Simulation summary

Zr6C5 (space group C2/m); HSE; theoretical energy band gap: 0.00 eV
BaAuNiSn2, (100)-oriented film, approximately 9 Å thick, indexed in the ordered unit cell, with Ge on the outermost Sn sites; HSE12s; theoretical energy band gap: 0.00 eV
hexagonal Ga5BN6 (space group P-62m); DD-r2SCANH; theoretical energy band gap: 3.49 eV
tetragonal Sc2AlSi2 (space group P4/mbm), (100) surface plane, thickness t = 9.8 Å; DFT-LDA; theoretical energy band gap: 0.00 eV
Ti2Rh (space group I4/mmm), (110) surface, 10.7 Å film; HISS; theoretical energy band gap: 0.00 eV; vs measured: bulk Ti2Rh (phase not stated): band gap = 0 eV (a metal, no gap)
monoclinic SnSiGe2Se8 (space group C2); RS-DDH; theoretical energy band gap: 2.80 eV
monoclinic Y2CoS (space group P21/m); HSE; theoretical energy band gap: 0.00 eV
rhombohedral Cd3Hg2SeTe4 (space group R3m); r2SCAN+D3(BJ)-ATM; theoretical energy band gap: 0.26 eV
Sr2CaAu (space group Pnma), (110) surface, 9.4 Å film; optB86b-vdW; theoretical energy band gap: 0.00 eV
Zr2MoN3 (space group C2/m), (100) surface, 17.1 Å film; BEEF-vdW; theoretical energy band gap: 0.00 eV
monoclinic Cd2Ge2PAs3 (space group C2); GGA-PBEsol; theoretical energy band gap: 0.00 eV
monoclinic Pd5Se4 (space group P21/c), (001) surface plane, thickness t = 10.8 Å; HSE; theoretical energy band gap: 0.00 eV
monoclinic SbSe2 (space group C2/m), freestanding sheet, 2 monolayers; HSE06+D3; theoretical energy band gap: 1.55 eV
hexagonal CaHSBr (space group P63mc), (11-20) surface plane, thickness t = 6.5 Å; GGA-PBEsol; theoretical energy band gap: 3.84 eV
orthorhombic Ti6MoCo5 (space group Cmmm), (010) surface plane, thickness t = 12.5 Å; r²SCAN; theoretical energy band gap: 0.00 eV
monoclinic CaAg2ZnF8 (space group C2/m); r2SCAN+D3(BJ); theoretical energy band gap: 0.00 eV
monoclinic Sc2Co2Si (space group C2/c), (100) surface plane, thickness t = 12.7 Å; HSE12s; theoretical energy band gap: 0.00 eV
tetragonal Zr2GeAsTe2 (space group P-4m2); BEEF-vdW; theoretical energy band gap: 0.00 eV
Hf2RhAu3 (space group P4mm), (110) surface, 4.9 Å film; r2SCAN+SOC; theoretical energy band gap: 0.00 eV
hexagonal HfAu2Al (space group P63/mmc), (10-10) surface plane, thickness t = 11.4 Å; HSE; theoretical energy band gap: 0.00 eV
orthorhombic Cs2CdPb (space group Cmcm); GGA-PBEsol; theoretical energy band gap: 0.22 eV
Ti6In2N (space group Fm-3m), (111) surface, 19.1 Å film; HSE; theoretical energy band gap: 0.00 eV
Ta5Co (space group Cmmm), (100) surface, 9.1 Å film; GGA-PBEsol; theoretical energy band gap: 0.00 eV
tetragonal Mg5In2Ga (space group I4/mmm), (100) surface plane, thickness t = 6.7 Å; HSE; theoretical energy band gap: 0.00 eV